First-principles data

r2SCAN run on Hf2 Ir1 Ru1 (#63) finished: free-carrier plasma energy without interband screening = 4.22 eV, smallest principal Drude plasma energy ħω_p = 3.02 eV, energy of the lowest-lying plasmon = 13.70 eV, solar absorptance of an opaque sample = 46 %, daylight transmittance of a 10 nm film = 24 %, width of the hyperbolic frequency range = 0.00 eV
r2SCAN run on Ca2 Rh1 Sn8 (#123) finished: free-carrier plasma energy without interband screening = 3.58 eV, smallest principal Drude plasma energy ħω_p = 2.80 eV, energy of the lowest-lying plasmon = 13.58 eV, plasmonic quality factor −ε1/ε2 at 633 nm = 0.74, solar absorptance of an opaque sample = 26 %, daylight transmittance of a 10 nm film = 17 %
r2SCAN run on Pt4Ge2Bi3 (C2/m) finished: free-carrier plasma energy without interband screening = 4.78 eV, smallest principal Drude plasma energy ħω_p = 3.15 eV, energy of the lowest-lying plasmon = 17.57 eV, plasmonic quality factor −ε1/ε2 at 633 nm = 0.15, solar absorptance of an opaque sample = 36 %, daylight transmittance of a 10 nm film = 17 %
r2SCAN run on Ca1 Sn3 Zn4 (#123) finished: free-carrier plasma energy without interband screening = 4.34 eV, smallest principal Drude plasma energy ħω_p = 3.49 eV, energy of the lowest-lying plasmon = 12.62 eV, solar absorptance of an opaque sample = 37 %, daylight transmittance of a 10 nm film = 18 %, width of the hyperbolic frequency range = 0.00 eV